First-principles data

compound; symmetry; system; theory; computed smallest valence-to-conduction band gap at the same k-point [eV]
trigonal Al1 Ga7 Se5 Te3; P3m1; under biaxial strain of +1.5% in the (0001) plane, other dimensions fixed; DFT (r2SCAN); 0.751